DFT results

Task: estimate the r²SCAN ΔSCF on r²SCAN+rVV10 geometries result for an N atom (in a molecule with no bond to the surface; bonded to N and 2 C; accepting an H bond from O) of intact adsorbed Me2NNH2 on hydroxylated α-cristobalite SiO$_{2}$(101) (single silanols, 4.9 OH/nm²) (adsorbate coverage of 0.61 per nm²) (remark: not checked against measurements).
Answer: core-level N 1s binding-energy shift (relative to N bonded to N and 2 C in gaseous Me2NNH2) 0.99 eV, initial-state part of the N 1s shift (relative to N bonded to N and 2 C in gaseous Me2NNH2) 1.81 eV and final-state (screening) part of the N 1s shift (relative to N bonded to N and 2 C in gaseous Me2NNH2) -0.82 eV